Calculated properties

ScZr3N4 in Pm-3m, #221 by DFT-r2SCAN → shear modulus 170 GPa, Young's modulus 418 GPa
Cu5Ge in R32, #155 by DFT-PBEsol → shear modulus 47 GPa, Young's modulus 129 GPa
Ag9AlS6 in P1, #1 by DFT-r2SCAN → shear modulus 12 GPa, Young's modulus 34 GPa
CsReO4 in I41/a by DFT-r2SCAN → shear modulus 7 GPa, Young's modulus 18 GPa
rhombohedral perovskite LaCuO3 by r2SCAN+rVV10 → shear modulus 68 GPa, Young's modulus 181 GPa
CaGa2N2 in R-3m by DFT-r2SCAN → shear modulus 100 GPa, Young's modulus 240 GPa
AgTi3Se6 in R-3 by DFT-r2SCAN → shear modulus 24 GPa, Young's modulus 62 GPa
Sr3YIr8 in P-4m2 by DFT-r2SCAN → shear modulus 62 GPa, Young's modulus 165 GPa
SbS2 in C2/m, #12 by r2SCAN+rVV10 → shear modulus 17 GPa, Young's modulus 42 GPa
TiTa2Mo in Immm by r2SCAN+rVV10 → shear modulus 75 GPa, Young's modulus 199 GPa
HfTi2N2 in Immm, #71 by DFT-r2SCAN → shear modulus 142 GPa, Young's modulus 348 GPa
Sr6YGa(BO3)6 in R-3 by DFT-r2SCAN → shear modulus 48 GPa, Young's modulus 123 GPa
BiScSe3 in P2_1/m, #11 by r2SCAN+rVV10 → shear modulus 20 GPa, Young's modulus 50 GPa
MnZr4(PO4)6 in R-3, #148 by DFT-r2SCAN → shear modulus 45 GPa, Young's modulus 118 GPa
Tb4C2N in C2/m, #12 by DFT-r2SCAN → shear modulus 69 GPa, Young's modulus 166 GPa
Pr2TiO5 in Pnma, #62 by r2SCAN+rVV10 → shear modulus 57 GPa, Young's modulus 150 GPa
LiCeTiO4 in P4/nmm, #129 by DFT-r2SCAN → shear modulus 57 GPa, Young's modulus 148 GPa
Sm2Te3 in Pnma, #62 by DFT-r2SCAN → shear modulus 28 GPa, Young's modulus 72 GPa
MgSn2As2 in R-3m, #166 by r2SCAN+rVV10 → shear modulus 33 GPa, Young's modulus 83 GPa
CaPb3Se4 in Pm-3m, #221 by r2SCAN+rVV10 → shear modulus 31 GPa, Young's modulus 77 GPa
BaCaTi2O6 in Amm2, #38 by DFT-r2SCAN → shear modulus 59 GPa, Young's modulus 148 GPa
Li5Cu2Fe5O12 in Imm2, #44 by r2SCAN+U+rVV10 → shear modulus 86 GPa, Young's modulus 216 GPa
Y2Te in I4/mmm by r2SCAN+rVV10 → shear modulus 36 GPa, Young's modulus 92 GPa
MgMnTiO4 in Imma, #74 by DFT-r2SCAN → shear modulus 62 GPa, Young's modulus 165 GPa
MgIr2Si2 in I4/mmm, #139 by DFT-r2SCAN → shear modulus 64 GPa, Young's modulus 171 GPa
Zn4B6O13 in I-43m by DFT-r2SCAN → shear modulus 95 GPa, Young's modulus 247 GPa
RbMnO2 in P-1, #2 by DFT-r2SCAN → shear modulus 21 GPa, Young's modulus 55 GPa
Sr7In3N2 in Cmmm, #65 by DFT-PBEsol → shear modulus 23 GPa, Young's modulus 58 GPa
Ti3NbIn2C2 in P3m1, #156 by DFT-r2SCAN → shear modulus 106 GPa, Young's modulus 257 GPa
RbSrNb2O6 in P4/mmm, #123 by DFT-r2SCAN → shear modulus 112 GPa, Young's modulus 282 GPa
CuZnAuSiTe4 in I-4 by r2SCAN+rVV10 → shear modulus 23 GPa, Young's modulus 61 GPa
Sb4SiTe7 in P-3m1, #164 by r2SCAN+D4 → shear modulus 22 GPa, Young's modulus 52 GPa